Ba2Ga7Ge in P-4m2 was studied in r2SCAN, where its density of states at the Fermi energy equals 0.24 per eV per atom. KTl3In2Br6 in C2/m was studied in r2SCAN+rVV10, where its average Bader charge of K equals 0.84 e, its average Bader charge of Tl equals 0.67 e, its average Bader charge of In equals 0.72 e and its average Bader charge of Br equals -0.71 e. V2CrMn3 in P4/mmm was studied in r2SCAN, where its interband imaginary permittivity ε″ at 3 eV equals 20 and its interband imaginary permittivity ε″ at 5 eV equals 10. Within HSE06, Ruddlesden–Popper Ba3Zr2O7 is found to have a computed VBM–CBM gap of 4.69 eV. Y3Bi2Te in Immm was studied in r2SCAN+rVV10, where its modulus of elasticity in shear equals 37.7 GPa, its elastic modulus (E) equals 94.2 GPa, its Poisson's ratio equals 0.25, its density ρ equals 7.39 g cm⁻³, its bulk modulus of elasticity equals 62.7 GPa and its elastic anisotropy index Aᵁ equals 1.4. Ag2ZnAlSe4 in I-4 was studied in r2SCAN+rVV10, where its average Bader charge of Ag equals 0.37 e, its average Bader charge of Zn equals 0.82 e, its average Bader charge of Al equals 2.22 e and its average Bader charge of Se equals -0.94 e. CaBi2F8 in C2/m was studied in r2SCAN shifted to the HSE06 gap + spin-orbit coupling, where its direct absorption onset at α = 1 μm⁻¹ equals 5.30 eV, its computed offset of the absorption onset above the band gap equals 0.07 eV, its direct absorption onset at α = 10 μm⁻¹ equals 5.58 eV, its α at 589 nm (direct transitions only) equals 0.00 per μm and its ideal solar cell efficiency η (thickness L = 0.5 μm, direct absorption) equals 0.0 %. Within r2SCAN, Ca2Cu2Al in Immm is found to have a NN Cu–Al separation of 2.54 Å and a NN Ca–Cu separation of 3.08 Å. Within r2SCAN+rVV10 shifted to the HSE06 gap, C11H20N2O in P2_1 is found to have a RI at 589 nm (vibration direction 44° from a) of 1.60, a refractive index along the b axis at 589 nm of 1.66 and a 589 nm refractive index for polarization 42° off the c-axis of 1.66. Within r2SCAN, LaMg12 in I4/mmm is found to have an ε′(633 nm) of -24 and an imaginary part of the relative permittivity at 633 nm of 18. Na2CeMgTe4 in P2/m was studied in r2SCAN + spin-orbit coupling, where its valence-band spin splitting equals 0.00 meV, its spin-splitting parameter α of the valence band equals 0.00 eV Å, its conduction-band spin splitting equals 0.00 meV and its CB spin-splitting coefficient α equals 0.00 eV Å. Ti5Ta2Nb in Fmm2 was studied in r2SCAN, where its formation energy per atom equals 0.10 eV per atom. Within r2SCAN, PdAu6Sn in P-6m2 is found to have an ε′(633 nm) of -14 and an imaginary part of the relative permittivity at 633 nm of 19. Within r2SCAN, Ba2AuGa2 in C2/c is found to have a K0 of 40 GPa. C8H12Br2N5ORe in P-1 was studied in r2SCAN + spin-orbit coupling, where its valence-band spin splitting equals 0.00 meV, its spin-splitting parameter α of the valence band equals 0.00 eV Å, its conduction-band spin splitting equals 0.00 meV and its CB spin-splitting coefficient α equals 0.00 eV Å. Within r2SCAN, La2O2(CO3) in C2/c is found to have an average Bader charge of La of 2.18 e, an average Bader charge of C of 2.38 e and an average Bader charge of O of -1.35 e. CaTiPt2Ga2 in P-3m1 was studied in r2SCAN, where its interband imaginary permittivity ε″ at 0.5 eV equals 38, its interband imaginary permittivity ε″ at 0.75 eV equals 18, its interband imaginary permittivity ε″ at 1 eV equals 11, its interband imaginary permittivity ε″ at 1.25 eV equals 16, its interband imaginary permittivity ε″ at 1.5 eV equals 18 and its interband imaginary permittivity ε″ at 2 eV equals 15. MnAuZn in I4mm was studied in r2SCAN, where its size of the spin moment per manganese atom with spin-orbit interaction included equals 4.18 Bohr magnetons and its spin contribution to the total magnetic moment with SOC equals 4.39 μB per formula unit. The 119Sn Mössbauer resonance in Sr3Pd4Sn2As2 in P-3m1 was studied in r2SCAN, where its isomer shift (IS) at the Sn site relative to CaSnO3 or SnO2 equals 1.95 mm/s, its Sn quadrupole splitting equals -0.21 mm/s, its zz component of the Sn electric-field-gradient tensor in its principal axis system equals 2.56 ×10²¹ V/m² and its ηQ(Sn) equals 0.00. melilite-type Sr2ZnSi2O7 was studied in r2SCAN, where its zz component of the Sr electric-field-gradient tensor in its principal axis system equals -5.44 ×10²¹ V/m², its ηQ(Sr) equals 0.02, its absolute value of the nuclear quadrupole coupling constant of strontium equals 40.1 MHz, its highest ν_NQR(Sr) equals 6.68 MHz, its zz component of the Zn electric-field-gradient tensor in its principal axis system equals 3.86 ×10²¹ V/m² and its ηQ(Zn) equals 0.00. Y5Ru2Rh in I4/mcm was studied in r2SCAN, where its zz component of the Ru electric-field-gradient tensor in its principal axis system equals 0.78 ×10²¹ V/m², its ηQ(Ru) equals 0.01, its absolute value of the nuclear quadrupole coupling constant of ruthenium equals 8.62 MHz, its highest ν_NQR(Ru) equals 2.59 MHz, its zz component of the Rh electric-field-gradient tensor in its principal axis system equals -5.78 ×10²¹ V/m² and its ηQ(Rh) equals 0.00. MgHfSb in P4/nmm was studied in r2SCAN, where its mean atomic volume equals 22.7 Å³ per atom. The 193Ir Mössbauer resonance in YRh2IrGa4 in R-3m was studied in r2SCAN, where its δIS (Ir, rel. to Ir metal) equals -0.98 mm/s. Ca2PtAl3 in R-3m was studied in r2SCAN, where its mean Bader basin volume V_Bader of Ca equals 13.7 Å³, its mean Bader basin volume V_Bader of Pt equals 34.1 Å³ and its mean Bader basin volume V_Bader of Al equals 18.9 Å³. Within HSE06, YWO4 in C2 is found to have a magnitude of the largest W magnetic moment within atomic spheres of 0.79 Bohr magnetons. Within r2SCAN+rVV10, LiInSn2Cl6 in R3 is found to have an electron density-of-states effective mass of 3.3 m_e, an effective density of states in the conduction band at room temperature of 1.5e+20 cm^-3, a gap to the next-higher conduction band of 0.01 eV, an effective mass of holes of 0.76 m_e, a valence band DOS mass of 0.73 m_e and a VB effective density of states at room temperature of 1.6e+19 cm^-3. Within r2SCAN, CrCu7 in Fm-3m is found to have a ratio of absorption cross-section to particle volume for a small sphere suspended in water at wavelengths of 400 to 700 nm of 21 μm²/μm³ and a ratio of absorption cross-section to particle volume for a small sphere suspended in water at wavelengths of 700 to 1350 nm of 3.5 μm²/μm³. Within r2SCAN+U, CoSbF5 in C2/c is found to have an electron density-of-states effective mass of 4.2 m_e, an effective density of states in the conduction band at room temperature of 2.1e+20 cm^-3, an energy offset of the next same-spin conduction band of 0.05 eV, an effective mass of holes of 17 m_e, a valence band DOS mass of 14 m_e and a VB effective density of states at room temperature of 1.3e+21 cm^-3. Within r2SCAN, Nb6W2Mo in C2/m is found to have an average Bader charge of Nb of 0.29 e, an average Bader charge of W of -0.73 e and an average Bader charge of Mo of -0.30 e. Ta5Al3B in P6_3/mcm was studied in r2SCAN, where its 11 component of the elastic stiffness tensor in Voigt notation equals 374 GPa, its 12 component of the elastic stiffness tensor in Voigt notation equals 104 GPa, its 13 component of the elastic stiffness tensor in Voigt notation equals 101 GPa, its 33 component of the elastic stiffness tensor in Voigt notation equals 396 GPa and its 44 component of the elastic stiffness tensor in Voigt notation equals 139 GPa. K3ReO4 in I-42m was studied in r2SCAN, where its K 3p PDOS per atom integrated over occupied states equals 6.0, its VBM-referenced center of mass of the occupied K 3p partial DOS equals -13.26 eV, its Re 5d PDOS per atom integrated over occupied states equals 4.3, its VBM-referenced center of mass of the occupied Re 5d partial DOS equals -4.18 eV, its O 2p PDOS per atom integrated over occupied states equals 4.9 and its VBM-referenced center of mass of the occupied O 2p partial DOS equals -3.31 eV. Within r2SCAN, Ba2InF8 in P-1 is found to have a F 2p PDOS per atom integrated over occupied states of 5.7 and a VBM-referenced center of mass of the occupied F 2p partial DOS of -1.25 eV.